Simulation summary

wurtzite GaN (P63mc), P on N's site next to a vacancy of Ga, charge -3, Cs symmetry
functional: HSE06 at r2SCAN's lattice
average P–Ga bond length over 3 bonds to the defect P: 2.242 angstrom